When Hf2CuGe (space group P21/m) is calculated with r2SCAN meta-GGA, the computed band gap E_g is 0.00 eV.